Calculated properties

With DFT (PBEsol), we obtain for Zr4HfTaMo2C8 (space group C2/m) an average volume per atom of 12 Å^3/atom.
Calculations on Na4Zn2TiSnS2Se6 (space group Cm) with MACE-MPA-0+D3(BJ) (machine-learned potential) yield an average volume per atom of 24 Å^3/atom.
Calculations on NbW3Mo6 (space group P21/m) with DFT (PBEsol) yield an average volume per atom of 16 Å^3/atom.
Calculations on Hf3AlN (space group Cmcm) with HSE06 hybrid DFT yield an average volume per atom of 17 Å^3/atom.
Calculations on InGaTeS (space group Pm) with rev-vdW-DF2 yield an average volume per atom of 29 Å^3/atom.
Calculations on Y7Co2Te2 (space group Imm2) with r2SCAN meta-GGA yield an average volume per atom of 26 Å^3/atom.
Calculations on YMn2Ge2 (space group I4/mmm) with PET-OMat-S (machine-learned potential) yield an average volume per atom of 17 Å^3/atom.
Calculations on LaRhCuZn (space group R3m) with r2SCAN meta-GGA yield an average volume per atom of 20 Å^3/atom.